Calculations on the reaction O-HfI3* + H2S → O-HfI2(SH)* + HI (co-reactant's ligand exchange; following O-H* + HfI4 → O-HfI3* + HI; the grafted Hf is bonded to one O and one OH of the surface) on hydroxylated (101) surface of α-cristobalite SiO2, 4.9 OH nm⁻², all single silanols (1.63 nm² cell) with r2SCAN+rVV10 (remark: not checked against measurements) yield an adsorption energy prior to reaction, negative for binding of -0.53 eV, a reaction energy with both reactants and products at infinite separation of 0.53 eV, an E(separated products, best site found) − E(separated reactants) of 0.45 eV, a reaction energy from separated reactants to adsorbed products, before desorption of 0.17 eV and an energy cost of desorbing the gaseous product from the surface of 0.35 eV.
Calculations on the etch step (*Si)2CCl2 + HCl(g) → (*Si)CHCl2 + *SiCl (HCl breaking the C-Si back bond; once the site has reacted with 1 Cl2; C in place of the reacting Si atom) on Si(100)-(2×1), with one Cl on each dimer atom (1.18 nm² cell) with RPBE//r2SCAN+rVV10 (remark: not checked against measurements; includes the strain of a crowded layer) yield a pre-reaction adsorption energy (negative = favorable) of 0.07 eV and an energy change on forming the product from the separated reactants of 0.32 eV.